DFT results

Crystal; Case; Theory; Remark; Net s spin on the atom (in its PAW sphere) [electrons]; Net p spin on the atom (in its PAW sphere) [electrons]; Net d spin on the atom (in its PAW sphere) [electrons]
amorphous InGaZnO4 of low density (4.75 g/cm³); "In atom (neighbours O at 2.06, 2.10, 2.11, 2.15 and 2.41 Å; nearest metal In at 3.09 Å; 2.15 Å from the defect) at an O vacancy (charge +1; the missing O was bonded to 3 In; nearest metals In at 2.1 Å, In at 2.3 Å, In at 2.5 Å, Ga at 3.2 Å and Zn at 3.6 Å)"; DFT-r2SCAN; "a learned potential made the glass; it may ionize in a larger cell; this form is never the stable one in HSE06"; 0.023; 0.009; 0.002